Simulation summary

## α-cristobalite SiO2(101) with 4.9 single silanols per nm², reaction Zn-O-H* + SiH(NMe2)3 → Zn-O-SiH(NMe2)2* + HNMe2 (next cycle's ligand exchange; following O-H* + ZnMe2 → O-ZnMe* + CH4 and then O-ZnMe* + H2O → O-Zn(OH)* + CH4; the grafted Zn is bonded to one O and one OH of the surface), 1.63 nm² cell
rev-vdW-DF2//r2SCAN+rVV10 results
remark: r2SCAN+rVV10 missed its lab check on barriers; a higher saddle may lie on the way; the barrier may be largely the molecule's release from another site; the reference surface relaxed to a lower form
transition-state energy (relative to the separated reactants): -0.59 eV